With HSE06, we obtain for a neutral sulfur vacancy (VS) (site 3 of 4) in NbPt$_{2}$S$_{8}$Sn (C2/m) (24-atom host supercell) a near-Fermi-level density of states (DOS, window half-width ≈ 0.4 eV) of 0.224 states/eV per atom. Calculations on AgIn$_{3}$Pt$_{2}$Y$_{3}$ (P31m) with r2SCAN yield a near-Fermi-level density of states (DOS, window half-width ≈ 0.4 eV) of 0.467 states/eV per atom. With MS-PBEl, we obtain for a neutral Ti-on-Ir antisite in Ti2CrIr (P4/mmm) (32-atom cell) (remark: doubtful: the average over energy may be far from the value at the Fermi level itself, and can even change the other way) a near-Fermi-level density of states (DOS, window half-width ≈ 0.4 eV) of 0.964 states/eV per atom. With r2SCAN, we obtain for Al$_{3}$Pd$_{5}$ (Pbam) a near-Fermi-level density of states (DOS, window half-width ≈ 0.4 eV) of 0.312 states/eV per atom.